1. Li<sub>10</sub>Zn<sub>4</sub>O<sub>9</sub> (space group P4<sub>2</sub>/nmc, no. 137), (001) biaxial strain, ε = +1.5%: hybrid DFT (HSE06) computed band gap 4.06 eV
2. TiMnRh2 (space group P4/mmm): DFT (PBEsol) (remark: not the ground state; doubtful) lattice constant c 3.334 Å